DFT results

Calculations on the reaction CCHC(C)CHO* → CCHC(C)CO* + H* on Ru(10-11) with harmonic transition-state theory on RPBE//rev-vdW-DF2 yield a log10 of the forward rate constant in s⁻¹ (200 °C) of 5.1, a log10 of the forward rate constant in s⁻¹ (300 °C) of 6.5, a log10 of the forward rate constant in s⁻¹ (400 °C) of 7.6 and a log10 of the backward rate constant in s⁻¹ (300 °C, per site at unit coverages) of 5.3.